{"formula": "InTi2F8", "sg": "Immm", "xc": "r2SCAN+U", "electron occupation of the 5s subshell per indium atom": 1.9, "band center ε_5s − EF of occupied In states [eV]": -2.59, "electron occupation of the 5p subshell per indium atom": 0.3, "band center ε_5p − EF of occupied In states [eV]": -6.56, "electron occupation of the 3d subshell per titanium atom": 1.9, "band center ε_3d − EF of occupied Ti states [eV]": -5.61}
{"formula": "GaHf3", "sg": "Cmcm", "xc": "r2SCAN", "ΔHf [eV atom⁻¹]": -0.29}